DFT results

Crystal  Case  Theory  Remark  Length of the shortest aluminum–oxygen bond [Å]  d_max(Al–O) [Å]  Bond length between surface Al and adsorbate O [Å]
OH-terminated amorphous Al₂O₃ (7.2 OH nm⁻²)  surface Al atom (bonded to 4 O, and to O of the adsorbate; 1.7 Å below the adsorbate-free surface's top heavy atom) beside intact adsorbed AlMe2(OiPr), coverage 0.90 per nm²  r²SCAN+rVV10  one small patch, and a learned potential made the glass; the surface is metastable, as it has a lower form; a bond of the surface opens  1.81  1.96  1.88